Computed values

Compound; Space group; Case; Method; Remark; Result
trigonal SrSi2(11-20); P-3m1; 4.0-Å-thick slab; DFT (PBEsol); doubtful; density of states within about 0.2 eV of the Fermi energy 0.389 states/eV per atom
RhAl3; Pm-3m; (111) surface, 4.4 Å film; DFT (LDA); -; density of states within about 0.2 eV of the Fermi energy 0.356 states/eV per atom
VSn2S3Se3; Cm; -; PBE+D3(BJ); -; "density of states within about 0.2 eV of the Fermi energy 0.360 states/eV per atom; spin polarization P close to the Fermi level 36.79 %; largest on-site spin moment 0.770 μB"
orthorhombic ZnCuNiPt; Pmm2; -; DFT (PBE); -; "density of states within about 0.2 eV of the Fermi energy 0.621 states/eV per atom; average vF 4.025 10⁵ m/s"
W; -; (001) film, about 14 Å thick, with Ta for the outermost W; DFT (r2SCAN); -; density of states within about 0.2 eV of the Fermi energy 0.814 states/eV per atom
D022 NbPd3; I4/mmm; -; DFT (PBE); -; "density of states within about 0.2 eV of the Fermi energy 0.468 states/eV per atom; average vF 4.589 10⁵ m/s"
tetragonal GaMoAs(100); I4mm; 4.9-Å-thick slab; DFT (r2SCAN); -; density of states within about 0.2 eV of the Fermi energy 0.479 states/eV per atom
PtAgCuZn; Pmm2; (110) surface, 11.2 Å film; optB86b-vdW; -; density of states within about 0.2 eV of the Fermi energy 0.383 states/eV per atom
tetragonal FeS; P4/nmm; -; PBE+D3(BJ); -; "density of states within about 0.2 eV of the Fermi energy 0.519 states/eV per atom; average vF 3.165 10⁵ m/s"
tetragonal Ni2LuB2C; I4/mmm; -; DFT (LDA); -; density of states within about 0.2 eV of the Fermi energy 0.514 states/eV per atom
fluorite-type NiSi2(111); -; 15.6-Å-thick slab; PW91; -; density of states within about 0.2 eV of the Fermi energy 0.323 states/eV per atom
orthorhombic Al2CuMg; Cmcm; -; DFT (PBEsol); -; density of states within about 0.2 eV of the Fermi energy 0.282 states/eV per atom
cubic YP(001); Fm-3m; 11.2-Å-thick slab; rev-vdW-DF2; -; density of states within about 0.2 eV of the Fermi energy 0.079 states/eV per atom
tetragonal CuSnO2; P4mm; -; DFT (LDA); -; "density of states within about 0.2 eV of the Fermi energy 0.449 states/eV per atom; average vF 3.169 10⁵ m/s"
AuGa2; Fm-3m; (111) surface, 10.5 Å film; DFT (r2SCAN); -; density of states within about 0.2 eV of the Fermi energy 0.426 states/eV per atom
rock-salt HfC(001); Fm-3m; 18.6-Å-thick slab; RPBE; -; density of states within about 0.2 eV of the Fermi energy 0.125 states/eV per atom
hexagonal SnPb3; P63/mmc; -; DFT (PBEsol); -; density of states within about 0.2 eV of the Fermi energy 0.505 states/eV per atom
tetragonal Al2CuNi(110); P4/mmm; 4.1-Å-thick slab; DFT (PBEsol); -; density of states within about 0.2 eV of the Fermi energy 0.366 states/eV per atom
TaNbC2; R-3m; (11-20) surface, 4.7 Å film; DFT (PBEsol); -; density of states within about 0.2 eV of the Fermi energy 0.580 states/eV per atom
Pt4Ru; -; (001) slab, ≈14-Å-thick layer, film plane {110} in the underlying cubic frame, outermost Pt exchanged for Pd; DFT (PBEsol); -; density of states within about 0.2 eV of the Fermi energy 1.134 states/eV per atom
orthorhombic SnCuNi2(100); Ama2; 4.2-Å-thick slab; DFT (PBE); doubtful; density of states within about 0.2 eV of the Fermi energy 0.636 states/eV per atom
Cu3Au-type AuAg3; -; -; PW91; -; density of states within about 0.2 eV of the Fermi energy 0.276 states/eV per atom
D022-Ga3Ti(100); I4/mmm; 7.6-Å-thick slab; PBE+rVV10L; -; density of states within about 0.2 eV of the Fermi energy 0.775 states/eV per atom
RuRhAl2; P4/mmm; (110) surface, 10.5 Å film; DFT (LDA); -; density of states within about 0.2 eV of the Fermi energy 0.607 states/eV per atom